orthorhombic BaCaSn₂O₆ in Pmn2₁
functional: r²SCAN
field gradient Vzz (Ba): -7.17 ×10²¹ V/m²
field gradient's asymmetry (Ba): 0.23
quadrupole coupling size (Ba): 40.9 MHz
highest NQR line (Ba): 20.6 MHz
field gradient Vzz (Ca): -1.51 ×10²¹ V/m²
field gradient's asymmetry (Ca): 0.29

olivine-type Ca₂SiS₄
functional: r2SCAN shifted to the HSE06 gap
refractive index at long wavelengths: 2.05
electronic permittivity: 4.20
refractive index at 589 nm: 2.11
birefringence at long wavelengths: 0.029
birefringence at 589 nm: 0.032
Abbe number: 24

orthorhombic CsSnI₄ in Cmcm
functional: r2SCAN+rVV10
band centre from the Fermi level (filled shells, I 5p): -2.10 eV

rhombohedral Cs₂U₃HfO₁₂ in R-3m
functional: r2SCAN shifted to the HSE06 gap + spin-orbit coupling
onset of direct absorption at 1 per μm: 3.55 eV
calculated onset above band gap: 0.28 eV
onset of direct absorption at 10 per μm: 4.33 eV
direct absorption at 589 nm: 0.00 per μm
efficiency of an ideal solar cell 0.5 μm thick by direct absorption: 1.1 %

trigonal RbMnPuBr₆ in P-31c
functional: r2SCAN+U
mean Bader basin volume (Rb): 30.4 Å³
mean Bader basin volume (Mn): 12.5 Å³
mean Bader basin volume (Pu): 21.7 Å³
mean Bader basin volume (Br): 41.8 Å³

tetragonal Mg₂CdZnSe₄ in I-42m
functional: GW (G₀W₀@r2SCAN)
calculated band gap: 3.30 eV

tetragonal La₅Au in P4/mmm
functional: r²SCAN
volume: 34.6 Å³ per atom

triclinic C₁₁H₁₀N₂O₄ in P-1
functional: r2SCAN+rVV10
bulk modulus: 14 GPa